We ran PBEsol on orthorhombic BaPbO3 (+1% strain along [100], no Poisson relaxation) and found that its lowest optical phonon at the zone centre (negative if imaginary) is 50.10 cm⁻¹.